Simulation summary

Within PET-OMAD-S (machine-learned potential), LiInCu$_{4}$ [No. 216] is found to have a mean atomic volume of 13.6 A^3/atom.

Within PET-OMat-S (machine-learned potential), NaAgCl$_{2}$ [No. 115] is found to have a max. Γ phonon freq. (computed cell) of 204.1 cm^-1.

TiCu$_{3}$S$_{4}$ [No. 215] was studied in SOGGA, where its formation enthalpy equals -0.63 eV/atom.

Within HSE03, YCu$_{4}$Zn$_{2}$ [No. 139] is found to have a calculated VBM–CBM gap of 0.00 eV.

SnGe2STe2 [P3m1] was studied in DFT (PBEsol), where its bulk elastic modulus equals 44 GPa.

GaAlB$_{2}$P$_{4}$ [No. 6] (biaxial ε$_{∥}$ = -1.6%, (100) plane) was studied in DFT (PBEsol), where its total energy per atom referenced to zero strain equals 6.918 meV atom⁻¹ and its average in-plane stress (σ$_{xx}$ + σ$_{yy}$)/2 (tensile > 0) equals -4.504 GPa.

CoTe$_{5}$ [No. 10] (1 GPa) was studied in r2SCAN meta-GGA (remark: without LO-TO splitting), where its maximum zone-center phonon frequency (no LO-TO splitting) equals 213 cm^-1.

Cu2SiTe3 [Cmc21] was studied in HISS+SOC, where its calculated E$_{g}$^dir equals 1.405 eV.

Within r2SCAN meta-GGA, A15 vanadium-gallium (+1.8% shear, axes [110] and [001]) is found to have a wavenumber of the lowest-lying optical phonon at the Brillouin zone centre (negative if imaginary) of 83.79 cm^-1.

Within DFT (PBEsol), ScHf$_{4}$Ti [No. 38] (biaxial ε$_{∥}$ = -2.4%, (100) plane) is found to have a wavenumber of the lowest-lying optical phonon at the Brillouin zone centre (negative if imaginary) of 84.87 cm^-1.

Within OFR2, TiWZn$_{4}$ [No. 123] is found to have an electronic DOS in a window of about ±0.2 eV centered on the Fermi energy of 0.371 states/eV per atom.

Li$_{3}$Mg$_{2}$BiO$_{6}$ [No. 12] was studied in DFT (PBEsol), where its wavenumber of the lowest-lying optical phonon at the Brillouin zone centre (negative if imaginary) equals 129.2 cm^-1.